Simulation summary

- Tl$_{3}$OAt in P6$_{3}$/mmc: GGA-PBEsol bulk elastic modulus 24 GPa
- In8As3Sb5 in R3m, neutral In vacancy (site 2 of 8), 48-atom cell: r2SCAN+D3(BJ)-ATM (remark: doubtful: the moment doesn't fit the electron count, so bands are partly filled on this k-mesh) net spin magnetisation per cell 0.760 μB, maximum spin magnetic moment on a single atom 0.091 μB
- ordered Ga$_{0.875}$Al$_{0.125}$P in Cm: HSE calculated largest spacing between adjacent energy levels near the Fermi level 1.393 eV, calculated HOMO-LUMO gap 1.393 eV
- Co$_{2}$FeSi in Fm-3m, $\mathrm{Ru_{Co}}$ defect, 1 in 16: r²SCAN density of states N(E) averaged over approximately E$_{F}$ ± 0.4 eV 0.331 states/eV per atom, spin polarisation near the Fermi level -14.63 %, maximum spin magnetic moment on a single atom 3.107 μB
- Sn2Ge3S2Se3 in Cm, neutral S vacancy (5-fold site), 50-atom cell, from the pure elements: LDA (remark: doubtful: it includes the strain energy of another functional's geometry) energy of formation 2.2 eV
- Ba$_{4}$Li$_{3}$AgHf$_{2}$S$_{10}$ in P1: PET-OMat-S+D3(BJ) (machine-learned potential) Hill-averaged shear modulus G$_{H}$ 23.54 GPa, Young's modulus E in the Hill approximation 60.04 GPa, frequency of the highest optical mode at Γ in the computed cell 467.4 cm⁻¹, ν (Hill average) 0.275, longitudinal wave velocity of the polycrystalline aggregate 3.938 km/s, transverse sound velocity v$_{t}$ of the polycrystalline aggregate 2.193 km/s
- ZrPd$_{2}$Cu(100) surface in Pmmn, 4.6 Å film: rev-vdW-DF2 (remark: doubtful: it includes the strain energy of another functional's geometry) specific surface energy 1.7 J/m^2
- InGa$_{7}$AsP$_{7}$ in Pmm2, close pair: HSE closest separation of the As atom pair 3.923 angstrom